* amorphous InGaZnO_x (In/Ga/Zn molar ratio 1/2/1), O atom (bonded to 3 Ga and 1 Zn at 1.94 to 2.06 Å), quenched, defect-free, sample ID 8: LAK on r2SCAN geometries (remark: such values missed their lab check; a learned potential made the glass) quadrupole coupling C_Q of ¹⁷O 2.82 MHz
* bare GaN(10-10), band of the antisymmetric Ga-N stretch of N bonded to three Ga and Hf (mixed with the skeletal bend at Ga bonded to four N; the 3rd highest in wavenumber of 3 such; 3 modes per cell) at the reacting site after the step Hf(NMe2)4 → Hf(NMe2)3* + NMe2*, A_cell = 1.0 nm²: rev-vdW-DF2 (remark: the product may have lower forms) harmonic wavenumber (intensity-weighted mean) 479 cm-1